Computed values

DD-r2SCAN run on rutile TiO2 (space group P42/mnm), Ir on Ti's site, net spin 1 μB at charge 0 and 0 μB at charge -1 (remark: depends on the cell's size; such values missed their lab check) finished: photoluminescence linewidth at 0 K for recombination of a conduction-band electron with the defect in charge state 0 = 0.45 eV
r2SCAN with a full core hole run on amorphous phase of InGaZnO4 (3 K/ps quench), hydroxyl's O at interstitial H (charge +1) (remark: such values missed their lab check; a learned potential made the glass; some sites include a lasting rearrangement of the glass) finished: site-averaged O K-edge NEXAFS centroid for the 3 atoms with a first coordination shell of 1 In and 1 Zn (528–548 eV window, 1 eV broadening, calibrated to the experimental peak position of ZnO) = 539.30 eV, site-averaged O K-edge NEXAFS centroid for the 4 atoms with a first coordination shell of 1 In and 2 Zn (528–548 eV window, 1 eV broadening, calibrated to the experimental peak position of ZnO) = 539.41 eV, average defect-induced shift in the oxygen K-edge absorption onset over 33 sites, each referenced to the same atom without the defect = 1.75 eV, displacement of the oxygen K-edge absorption threshold energy from the same atom's defect-free value, minimum over 33 sites = 1.12 eV, shift of the O K-edge absorption threshold with respect to the same atom in the absence of the defect, maximum across 33 sites = 2.74 eV, site-to-site variation in the shift of the oxygen K-edge onset (1σ, 33 sites) = 0.34 eV
r²SCAN run on cubic yttria, germanium-nitrogen pair (Ge_Y–N_O), charge +1, C1 symmetry, local vibrational mode: the 2nd highest of 4, mainly a stretch of Ge-N finished: fractional contribution to the kinetic energy of the mode from one oxygen atom located 3.03 Å from the defect nitrogen = 0.26, fraction of the mode's kinetic energy localized on the defect's N atom = 0.25, kinetic energy fraction of the mode localized on a Ge neighbor at 1.86 Å from the defect N = 0.11, kinetic energy distribution (KED) fraction for one oxygen atom in the vicinity of the defect = 0.04, fractional contribution to the kinetic energy of the mode from one oxygen atom located 2.73 Å from the defect nitrogen = 0.04, fractional contribution to the kinetic energy of the mode from one oxygen atom located 3.01 Å from the defect nitrogen = 0.03
PBEsol on r2SCAN geometries run on molybdenum disilicide (MoSi2) (space group I4/mmm, tetragonal), iridium-for-silicon substitution (Ir_Si), rich limits set by the pure elements or spontaneous vacancies, ignoring other compounds (remark: not checked against measurements; may not be converged with the cell's size) finished: solution energy of Ir under Mo-rich conditions, relative to bulk Ir = 2.29 eV, solution energy of Ir under Si-rich conditions, relative to bulk Ir = 3.20 eV
rev-vdW-DF2 run on reaction Ir(MeCp)(cod)* → Ir(cyclo[C(CH2)CHCHCHCH])(cod)* + H* on Ir(211) precovered with 7.7 NH per nm², 1.82 nm² cell, cod: 1,5-cyclooctadiene (remark: this method missed its lab check on clean surfaces' barriers) finished: activation energy from the adsorbed reactant = 1.46 eV, transition-state energy relative to the gas-phase reactant = 0.46 eV
r²SCAN run on amorphous ternary oxide containing indium and gallium in a mole ratio of 1 to 1, O atom (bonded to 2 In and 1 Ga; 3.33 Å from the defect) at an O vacancy (charge +2; the missing O was bonded to 1 In and 2 Ga; nearest metals Ga at 1.7 Å, Ga at 1.8 Å, In at 2.1 Å, Ga at 2.9 Å and Ga at 3.2 Å) (remark: not checked against measurements; a learned potential made the glass; includes a lasting rearrangement of the glass; without the cell's charged background, about 0.2 eV higher per unit of positive charge; with the core hole its sign may differ) finished: O 1s binding energy shift without final-state effects, relative to the O average in the defect-free film = -0.01 eV, initial-state chemical shift of the O 1s XPS binding energy from the same atom's defect-free value = 0.10 eV
RPBE//rev-vdW-DF2 run on adsorbed N,N'-dimethylacetamidinate on Al-terminated Ni2Al3(10-11), 1.93 nm² cell, Me-amd: N,N'-dimethylacetamidinate (remark: not checked against measurements) finished: mean formation energy per adsorbate at 0.5 per nm², referenced to CH4(g), NH3(g) and H2(g) = 3.57 eV, mean formation energy per adsorbate at 1.0 per nm², referenced to CH4(g), NH3(g) and H2(g) = 3.60 eV, mean formation energy per adsorbate at 1.6 per nm², referenced to CH4(g), NH3(g) and H2(g) = 3.64 eV, mean formation energy per adsorbate at 2.1 per nm², referenced to CH4(g), NH3(g) and H2(g) = 3.68 eV, mean formation energy per adsorbate at 2.6 per nm², referenced to CH4(g), NH3(g) and H2(g) = 3.96 eV, mean formation energy per adsorbate at 3.1 per nm², referenced to CH4(g), NH3(g) and H2(g) = 4.19 eV
optB88-vdW//rev-vdW-DF2 run on surface reaction CH3CH2I(ads) → C2H5(ads) + I(ads) on Rh(111) precovered with 1.9 ethylcyclopentadienyl groups per nm², 1.57 nm² cell (remark: the same calculation in rev-vdW-DF2 missed its lab check on clean surfaces' barriers; the clean surface's cell may differ in width) finished: change in apparent activation energy relative to the clean surface, both measured from the gas phase = 0.11 eV
r²SCAN run on silicon carbodiimide nitride (Si2CN4) (space group Aea2, orthorhombic), ruthenium interstitial (Ru_i) finished: Bader charge of the Ru atom in charge state +3 = 1.27 e, Bader charge of the Ru atom in charge state +1 = 0.86 e, Bader charge of the Ru atom in charge state 0 = 0.81 e, Bader charge of the Ru atom in charge state -2 = 0.66 e, Bader charge of the Ru atom in charge state -3 = 0.73 e, Bader charge of the Ru atom in charge state -4 = 0.68 e
PBEsol on HSE06 geometries run on quartz (silicon dioxide) (space group P3221, trigonal), phosphorus-tin pair (P_Si–Sn_Si), charge 0, spin 1/2, about C1 symmetry, nucleus: O with 2 Si at 1.61 to 1.62 Å, 3.33 Å from the atom with the most spin finished: ¹⁷O isotropic hyperfine coupling constant = -17.9 MHz, electron–nuclear dipolar coupling constant T for ¹⁷O (A∥ = A_iso + 2T) = -1.83 MHz, ¹⁷O quadrupole coupling constant = -5.16 MHz, atomic spin population (Voronoi partitioning) = 0.034 electrons
HSE06 ΔSCF on r2SCAN+rVV10 geometries run on hydroxylated α-Al2O3 (0001) facet with bridge-bonded OH at a surface concentration of 15.3/nm², Ru atom (in a molecule with no bond to the surface; bonded to 10 C) of intact adsorbed (2,4-dimethylpentadienyl)(ethylcyclopentadienyl)ruthenium, coverage 0.73 per nm² (remark: not checked against measurements; less sure for a transition metal in a compound) finished: core-level Ru 3d5/2 binding-energy shift (relative to Ru bonded to 10 C in gaseous Ru(EtCp)(dmpd)) = -0.83 eV
r2SCAN+rVV10//rev-vdW-DF2 run on CH2CH2OH on the dmpd-covered Ru(0001) surface (1.3 dmpd nm⁻²), 1.59 nm² cell, dmpd: 2,4-dimethylpentadienyl (remark: the same calculation in rev-vdW-DF2 missed its lab check on clean surfaces; the clean surface's cell may differ in width) finished: coverage-induced change in adsorption energy from the clean surface (positive if weaker) = 0.24 eV
HSE06 + transition-state theory with a kT/h prefactor run on a Ge dangling bond (backed by three Ge) near the interface of SiO2 on Ge(001), 1.1 Å into the Ge from interface 2, total charge 0, reaction: Ge• + H2O → Ge-OH + H (remark: one path at one site in one model; the released atom ends up bonded, not free; a higher saddle may be missing; not checked against measurements) finished: log10 of the forward rate constant (s⁻¹) from the ZPE-corrected barrier at 125 °C = -8.8, log10 of the forward rate constant (s⁻¹) from the ZPE-corrected barrier at 400 °C = 0.3, log10 kr (s⁻¹, ZPE-corrected, T = 125 °C) = 5.0, log10 kr (s⁻¹, ZPE-corrected, T = 400 °C) = 8.5
r²SCAN run on amorphous ternary oxide containing indium and gallium in a mole ratio of 2 to 1, O atom (bonded to 2 In and 1 Ga; to 3 In and 1 Ga without the defect; 3.56 Å from the defect) at interstitial H (charge -1; as a hydroxyl; nearest metals Ga at 2.4 Å, In at 2.5 Å, In at 2.6 Å, In at 2.6 Å and In at 2.9 Å) (remark: such values missed their lab check; a learned potential made the glass; it may ionize in a larger cell; metals trap two of the electrons, and in HSE06 such forms are almost never as stable as charge +1) finished: ¹⁷O C_Q = 4.28 MHz, EFG tensor asymmetry = 0.62
r2SCAN with semicore states run on amorphous ternary oxide containing gallium and zinc in a mole ratio of 2 to 1, O atom (bonded to 2 Ga and 1 Zn at 1.82 to 1.96 Å), defect-free, quenched sample 3 (remark: such values missed their lab check; a learned potential made the glass) finished: ¹⁷O C_Q = 5.90 MHz
PBE0-D3(BJ)/SMD//B3LYP-D4 run on the aqueous cleavage of the Si-Si bond of SiF2-Si on an edge of a ten-atom cage cut from silicon and capped with H, as on a (100) face (a cluster model of silicon) by HF with H3O⁺, 3 further explicit waters, etchant at 1 mol/L, its parts already together, associative path (remark: this method missed its lab check; B3LYP-D4 and ωB97M-V disagree, so the saddle may be misplaced) finished: ΔG‡ at 25 °C (maximum rise in G from the reactants or any prior minimum) = 105.2 kJ/mol, base-10 logarithm of the per-bond Eyring rate in s⁻¹ at 25 °C and a pre-associated etchant concentration of 1 mol L⁻¹ = -5.6
PBEsol run on hydroxylated monoclinic HfO2(-111), with 2.3 terminal OH and 2.3 bridging OH per nm², band of the bend of OH bonded to two Hf (one mode per cell) at the reacting site after the step O-MoF5* + H2O → O-MoF4(OH)* + HF (earlier: MoF6 binds at O-H and loses F as HF), 1.3 nm² cell (remark: not checked against measurements; other bonds also changed, which the equation doesn't show; the product may have lower forms; rough, from few k-points) finished: integrated IR absorption intensity per cell, summed over both in-plane polarisations = 250 km/mol
collision-limit rate theory on PBE0-D3(BJ)//ωB97X-D3(BJ) run on the gas-phase abstraction Si(CH3)3(N(CH3)2) + Br → Si(CH3)3(N(CH2)(CH3)) + HBr (remark: no saddle was found, and the real rate may be far lower) finished: upper limit to log₁₀ k at 100 °C (high-pressure limit, k in cm³ molecule⁻¹ s⁻¹) = -9.6, upper limit to log₁₀ k at 200 °C (high-pressure limit, k in cm³ molecule⁻¹ s⁻¹) = -9.5, upper limit to log₁₀ k at 300 °C (high-pressure limit, k in cm³ molecule⁻¹ s⁻¹) = -9.4, upper limit to log₁₀ k at 400 °C (high-pressure limit, k in cm³ molecule⁻¹ s⁻¹) = -9.4
r²SCAN run on H_i defect in amorphous In-Zn oxide, cation ratio In:Zn = 1:3, Fermi level at the conduction band minimum, against ½H2 (remark: a learned potential made the glass; not checked against measurements) finished: standard deviation of the formation energy over sites, charge state +1 = 0.23 eV
CCSD(T)//ωB97X-D3(BJ) run on gas-phase reaction between SiHCl3 and GeH2 yielding the insertion product GeH3SiCl3 (remark: the same calculation in ωB97M-V missed its lab check on activation energies; a lower saddle may exist; its basis overbinds saddles with such heavy atoms, so the barrier is probably too low) finished: H(TS) − H(separated reactants) at 298 K on the singlet (S = 0) surface = -12.4 kJ/mol
optB86b-vdW on r2SCAN geometries run on niobium mononitride (NbN) (space group P-6m2, hexagonal), manganese-for-niobium substitution (Mn_Nb), rich limits set by the pure elements or spontaneous vacancies, ignoring other compounds (remark: not checked against measurements) finished: solution energy of Mn under Nb-rich conditions, relative to bulk Mn = 2.35 eV, solution energy of Mn under N-rich conditions, relative to bulk Mn = -0.32 eV
r2SCAN-D4//ωB97X-D3(BJ) run on the gas-phase ion-pair formation e⁻ + PH(NMe2) → PH⁻ + NMe2⁺ (rearranged) + e⁻ (remark: not checked against measurements) finished: minimum energy thermochemically required for the reaction at 0 K = 7.75 eV
RPBE ΔSCF on r2SCAN+rVV10 geometries run on clean Co(0001) surface, surface Co atom (bonded to H and 9 Co; level with the adsorbate-free surface's top heavy atom; one of 2 alike) beside the adsorbed product of the step NH3 → NH2* + H* (NH3 dissociates at a bond to H), coverage 1.19 per nm² (remark: its calibration, in a metal, may not carry over; the product may have lower forms; about the mean of a spin-split line) finished: Co 2p3/2 BE (vs. EF, one-point calibration to experiment) = 778.15 eV
PBEsol ΔSCF on r2SCAN+rVV10 geometries run on clean m-ZrO2(-111), O atom (bonded to C, and to Zr of the surface) of intact adsorbed acetone, coverage 0.75 per nm² (remark: not checked against measurements; a bond of the surface opens) finished: core-level O 1s binding-energy shift (relative to O bonded to C in gaseous acetone) = -2.07 eV
ωB97M-V/C-PCM//B3LYP-D4 run on the aqueous cleavage of the Si-O bond of Si(CH3)(OH)2-OSiH3 (a cluster model of a low-k organosilicate) by F⁻, 2 further explicit waters, etchant at 1 mol/L, associative path (remark: this method missed its lab check) finished: ΔG‡ at 25 °C (maximum rise in G from the reactants or any prior minimum) = 47.8 kJ/mol, per-bond log10 TST rate (rate in s⁻¹) for 1 M etchant at T = 25 °C = 4.4
r2SCAN+rVV10 run on otherwise H-covered AlN(0001), reaction C2H5* → H* + C2H4(g) (β-hydride elimination; the group's β H atom goes to a surface Al atom that is two bonds from its site) at two neighbouring top atoms (Al-C2H5 and Al-H), H on three top atoms in four, 1.00 nm² cell finished: ΔZPE‡ = -0.10 eV, zero-point energy correction to the reaction energy to the separated products = -0.17 eV
HSE06 run on ZnTe (space group F-43m), N on Te's site next to interstitial H, in its lowest form at each charge (remark: not checked against measurements) finished: P_min (q = 0), lowest principal value of the elastic dipole tensor Pij (P > 0 for expansion) = -9.0 eV, intermediate principal elastic dipole component, charge 0 (sign convention: positive = expansive) = -9.0 eV, largest principal value of the elastic dipole tensor in charge state 0 (positive for lattice expansion) = -1.5 eV
HSE06 on r2SCAN geometries run on amorphous ternary oxide containing gallium and zinc in a mole ratio of 1 to 5, O atom (bonded to 1 Ga and 2 Zn; 3.77 Å from the defect) at interstitial H (charge +1; as a hydroxyl; nearest metals Ga at 2.4 Å, Zn at 2.4 Å, Zn at 2.5 Å, Ga at 2.6 Å and Zn at 2.7 Å) (remark: such values missed their lab check; a learned potential made the glass) finished: ¹⁷O C_Q = 4.48 MHz
harmonic transition-state theory on RPBE//rev-vdW-DF2 run on MoBr4(ads) → MoBr3(ads) + Br(ads) on Mo(110) at a H precoverage of 10.7 nm⁻², 1.12 nm² cell (remark: it may split as it lands; may be too fast, as any rise to the separated fragments isn't counted) finished: 200 °C forward rate constant, log10(k/s⁻¹) = 6.3, 300 °C forward rate constant, log10(k/s⁻¹) = 7.3, 400 °C forward rate constant, log10(k/s⁻¹) = 8.1
ωB97M-V/SMD//B3LYP-D4 run on second transition-state structure for HF cleavage of the Si-O bond in water for the organosilicate low-k dielectric cluster Si(CH3)(OH)2-OSiH3, no further explicit waters, etchant at 1 mol/L, associative path; at this point: Si-O breaks and H transfer finished: bond order (Wiberg) of the Si–O linkage to the departing fragment = 0.32, IAO charge on the central Si atom = 1.86 e, IAO charge on the leaving O = -0.99 e
HSE06 run on cadmoselite (cadmium selenide), gold-for-cadmium substitution (Au_Cd) finished: nearest-neighbour distance dNN of Au (neighbour: Se), charge -1 = 2.60 Å, Au displacement from the ideal lattice site, charge state -1 = 0.06 Å
PBEsol run on lutetium- and tantalum-doped TiO2 anatase (1 Lu and 1 Ta in place of titanium in 16 formula units), lowest arrangement found, stress-free, space group Pm, the ideal anatase cell's axes a ≤ b, single domain at 0 K and fixed strain (remark: the same calculation in r2SCAN+rVV10 missed its lab check; the cell is polar, so this may be a frozen ferroelectric's response) finished: large-signal εr (E ∥ b, ±1 MV/cm) = 78.1, field-induced polarization along b at 1 MV/cm = 6.83 μC/cm2, ESD at 1 MV/cm along b = 3.09 J/cm³